compound & space group & theory & density [g/cm3] & formation energy ΔEcp relative to the most competing phases [meV per atom] & density of states at the Fermi level [per eV per atom] \\
\hline
B4 Dy1 Ni4 & P4₂/nmc & GGA-PBE & 8.15 & 38 & 0.66 \\